Na6IF12 (R-3, rhombohedral) by r2SCAN → formation energy -2.32 eV per atom
Tl2BiScS4 (P2/m) by r²SCAN + SOC → spin splitting ΔEVB 0.00 meV, valence-band spin-splitting coefficient α 0.00 eV Å, conduction-band spin splitting 0.00 meV, spin-splitting strength α in the conduction band 0.00 eV Å
La6Au2S (P21/c) by r2SCAN → net spin magnetisation including spin-orbit coupling 1.54 μB per formula unit
AuRb5Cl4 (I4/mmm, tetragonal) by r²SCAN+rVV10 → hole effective mass mh* in the (001) plane 0.72 m0
Li4ZnSeO6 (C2) by r2SCAN → energy above the ground-state hull 22 meV/atom, cohesive energy Ec 3.97 eV per atom, crystallographic density Dx 4.25 g/cm³
RuLiCs2I6 (P-3m1, trigonal) by r²SCAN+rVV10 → electron eff. mass (ab plane) 5.0 m0
wurtzite HgTe by r²SCAN+rVV10 → solar absorptance at zero transmittance 66 %, T_lum (film thickness 10 nm) 44 %, width of the hyperbolic region 0.00 eV, average interband contribution to Im(ε) in the 800–2500 nm range 3.6
C2H5N3NaO4PS (P-1, triclinic) by r²SCAN+rVV10 → closest O–H contact distance 0.97 angstrom, closest N–H contact distance 1.03 angstrom, closest C–O contact distance 1.24 angstrom, closest P–O contact distance 1.51 angstrom, closest P–S contact distance 1.94 angstrom, closest Na–O contact distance 2.31 angstrom
RhCdRbF6 (Imma, orthorhombic) by r2SCAN → me*[100] 0.69 m0, electron effective mass along the c axis 23 m0, me* along b 29 m0
Ir3RuTh2Si4 (P-4m2, tetragonal) by r2SCAN → formation energy -1.13 eV per atom
AuRhHf (I4mm, tetragonal) by r2SCAN → electric field gradient Vzz at Hf 6.80 ×10²¹ V/m², asymmetry parameter of the electric field gradient at Hf 0.00, magnitude of CQ(Hf) 554 MHz, Hf NQR frequency ν_NQR (highest line) 119 MHz, electric field gradient Vzz at Rh -14.7 ×10²¹ V/m², asymmetry parameter of the electric field gradient at Rh 0.00
Au3Ag2Pd4 (C2/m, monoclinic) by r2SCAN (remark: metallic, and in good metals electrons carry most of the heat) → Pugh ratio (K/G) 3.68, longitudinal wave speed cL 3.87 km/s, shear wave velocity 1.73 km/s, average sound velocity 1.95 km/s, Debye characteristic temperature 229 K, κ_min 0.64 W/(m·K)